DFT results

r2SCAN+U gives CoSO₄F (space group P1̄) an elastic stiffness constant C24 of 16.3 GPa, an elastic stiffness constant C25 of 0.5 GPa, an elastic stiffness constant C26 of 2.5 GPa, an elastic stiffness constant C34 of -11.6 GPa, an elastic stiffness constant C35 of 2.4 GPa and an elastic stiffness constant C36 of -4.9 GPa.

r2SCAN predicts that VBiBa₂O₆ (space group Cmc2₁) has an elastic stiffness constant C44 of 19.7 GPa, an elastic stiffness constant C55 of 18.0 GPa and an elastic stiffness constant C66 of 6.3 GPa.

r2SCAN predicts that Mg4Ga5Al2 (space group P2/m) has an elastic stiffness constant C11 of 94.7 GPa, an elastic stiffness constant C12 of 41.1 GPa, an elastic stiffness constant C13 of 49.6 GPa, an elastic stiffness constant C22 of 77.8 GPa, an elastic stiffness constant C23 of 43.3 GPa and an elastic stiffness constant C33 of 99.3 GPa.

r2SCAN gives NbSc₂ (space group C2/m) an elastic stiffness constant C46 of -0.5 GPa.